First-principles data

According to r²SCAN, nitrogen at the coincidence-site-lattice interface between rhodium (111) and nitrogen-terminated TiN(111) (substituting on the most open Rh site, one solute atom per 1.00 nm², matched at 16:13 surface cells, rotated by 13.9°, TiN strained by -0.4% and -0.4%) (remark: not checked against measurements; an idealized interface, with no sites tried inside the TiN; the solute relaxes over 1 Å off that site) has an energy change on moving the solute from an interstitial site in bulk Rh to the segregation site of 1.12 eV.
At the rev-vdW-DF2//r2SCAN+rVV10 level, the reaction Al(OCH3)2* + F* + Si(CH3)3(OCH3)(g) → Al(OCH3)3* + SiF(CH3)3(g) at a top Al atom (originally bonded to 3 O and 3 F) on fluorinated α-Al2O3(0001), with 15.3 F per nm² (1.37 nm² cell) (remark: not checked against measurements; a state may be metastable) shows a ligand uptake energy (negative = exothermic) of -0.03 eV.
At the r2SCAN+rVV10 level, the reaction O-H* + (O)2Hf(C5H5)(NMe2)* → (O)3Hf(C5H5)* + HNMe2 (later ligand exchange; following O-H* + HfCp(NMe2)3 → O-Hf(C5H5)(NMe2)2* + HNMe2 and then O-H* + O-Hf(C5H5)(NMe2)2* → (O)2Hf(C5H5)(NMe2)* + HNMe2; the grafted Hf is bonded to two O of the surface) on amorphous SiO₂ surface bearing 4.1 OH groups per nm² (1.45 nm² cell) (remark: one patch of a glass that a learned potential made) shows a Bader charge of reacting O (TS) of -1.49 e, a Bader charge of reacting H (TS) of 0.54 e, a Bader charge of reacting Hf (TS) of 2.53 e and a Bader charge of reacting N (TS) of -1.17 e.
According to RPBE, the Σ11 (113)[1-10] symmetric tilt grain boundary in bcc W (remark: not checked against measurements) has a work of separation, W_sep of 4.69 J m⁻².
According to r2SCAN+rVV10, the reaction Cl* + H* → HCl (ligand's removal by adsorbed hydrogen; following HCl → Cl* + H*) on adsorbate-free Ru(0001) (1.01 nm² cell) has a Bader charge of reacting Cl (TS) of -0.32 e and a Bader charge of reacting H (TS) of 0.30 e.
According to r²SCAN, the a fault with a vector of about [0.63 -0.63 0.5], which began as the antiphase boundary on (1 1 0) with displacement vector 1/2[1 -1 1] in CsCl-type RuAl (remark: not checked against measurements; it slid to another displacement vector as it relaxed) has an antiphase boundary energy γ_APB of 0.612 J m⁻².
At the r²SCAN level, a substitutional nitrogen impurity (N_O) in amorphous In-Ga-Zn-O of composition In:Ga:Zn = 2:1:2 (charge 0, with N bonded to Ga at 1.83 Å, Ga at 1.94 Å, In at 2.17 Å) (remark: a learned potential made the glass) shows a Bader charge of that N of -1.15 e.
According to HSE06-D3(BJ)//r2SCAN+rVV10, the reaction La* + 3 F* + H2(g) → La vacancy + LaHF2(g) + HF(g) at a top La atom (originally bonded to 9 F) on (0001) surface of LaF₃ (1.33 nm² cell) (remark: r2SCAN+rVV10 missed its lab check on which materials etch) has an overall reaction energy per atom removed of 8.20 eV.